- reaction Ru(MeCp)2* → Ru(cyclo[C(CH2)CHCHCHCH])(MeCp)* + H* on Ru(0001) precovered with 1.3 (MeCp) per nm², 1.59 nm² cell: harmonic transition-state theory on rev-vdW-DF2 (remark: this method missed its lab check on clean surfaces' barriers; may be too fast, as any rise to the separated fragments isn't counted) log10 k_fwd (s⁻¹) at 200 °C 7.7, log10 k_fwd (s⁻¹) at 300 °C 8.7, log10 k_fwd (s⁻¹) at 400 °C 9.4
- CHCCHC* dissociation to 2 CHC* on Ir(100): harmonic transition-state theory on r2SCAN+rVV10//rev-vdW-DF2 (remark: the same calculation in rev-vdW-DF2 missed its lab check on barriers) log10 k_fwd (s⁻¹) at 200 °C -0.5, log10 k_fwd (s⁻¹) at 300 °C 1.9, log10 k_fwd (s⁻¹) at 400 °C 3.7, log10 of the reverse reaction rate per site in s⁻¹ at unit coverages and 300 °C -2.1